Calculated properties

- Cd2Zn3S4Te [R3m]: M08-SO strong-absorption onset (α = 10 μm⁻¹) 4.651 eV, power reflection coefficient at 589 nm 16.59 %, index of refraction at 589 nm 2.374, k at 589 nm 0.012, index of refraction at 193 nm 3.135, k at 193 nm 0.922
- B$_{5}$H$_{9}$ [I4mm, No. 107]: HSE06+D3(BJ) strong-absorption onset (α = 10 μm⁻¹) 7.226 eV, power reflection coefficient at 589 nm 6.600 %, index of refraction at 589 nm 1.691, k at 589 nm 0.000, index of refraction at 193 nm 2.036, k at 193 nm 0.000